the third transition state in the aqueous oxidation of the Ge-Sn bond of GeF3-SnH3 (a cluster model of GeSn) by H2O2, 3 further explicit waters, etchant at 1 mol/L, multistep oxidation; at this point: Sn-O forms and Sn-O breaks by B3LYP-D4/C-PCM => Ge-Sn distance (bond to the leaving group) 6.126 Å, magnitude of the imaginary frequency 42 cm-1